When substitutional carbon on the titanium site in cubic perovskite strontium titanium oxide is calculated with DD-RSH-CAM, the shortest C–O bond length, q = +4 is 1.26 Å, the off-center distance of the C dopant, charge state +4 is 1.07 Å, the shortest C–O bond length, q = 0 is 1.27 Å and the off-center distance of the C dopant, charge state 0 is 1.04 Å.

We ran HSE06 hybrid DFT on C on O's site in rutile TiO2 [P42/mnm] (remark: this charge state isn't settled) and found that its shortest C–O bond length, q = +6 is 1.26 Å, its off-center distance of the C dopant, charge state +6 is 2.21 Å, its shortest C–Ti bond length, q = -2 is 1.88 Å and its off-center distance of the C dopant, charge state -2 is 0.02 Å.

We ran HSE06 hybrid DFT on the carbon interstitial in tetragonal hafnium dioxide and found that its shortest C–O bond length, q = +4 is 1.37 Å, its shortest C–O bond length, q = +2 is 1.29 Å and its shortest C–O bond length, q = 0 is 1.41 Å.

We ran r2SCAN meta-GGA on the carbon interstitial in WO₃ (tungstic oxide) [P2₁/c, #14] (remark: this charge state isn't settled) and found that its shortest C–O bond length, q = +3 is 1.27 Å.

When substitutional carbon on the lanthanum site in hexagonal lanthanum(III) oxide [P3̄m1, #164] is calculated with HSE06 hybrid DFT, the shortest C–O bond length, q = +1 is 1.30 Å, the off-center distance of the C dopant, charge state +1 is 0.80 Å, the shortest C–O bond length, q = -1 is 1.28 Å and the off-center distance of the C dopant, charge state -1 is 1.71 Å.

We ran r2SCAN+rVV10 on the carbon interstitial in alpha-stannous oxide (remark: this charge state isn't settled) and found that its shortest C–O bond length, q = +2 is 1.29 Å.

When substitutional carbon on the germanium site in α-quartz germanium oxide is calculated with HSE06 hybrid DFT (remark: this charge state isn't settled), the shortest C–O bond length, q = +1 is 1.27 Å, the off-center distance of the C dopant, charge state +1 is 0.70 Å, the shortest C–O bond length, q = 0 is 1.38 Å and the off-center distance of the C dopant, charge state 0 is 0.12 Å.

We ran r2SCAN meta-GGA on substitutional carbon on the oxygen site in Y₃Al₅O₁₂ garnet (remark: this charge state isn't settled) and found that its shortest C–O bond length, q = +4 is 1.28 Å, its off-center distance of the C dopant, charge state +4 is 1.71 Å, its shortest C–O bond length, q = +3 is 1.42 Å, its off-center distance of the C dopant, charge state +3 is 1.30 Å, its shortest C–O bond length, q = +2 is 1.53 Å and its off-center distance of the C dopant, charge state +2 is 1.22 Å.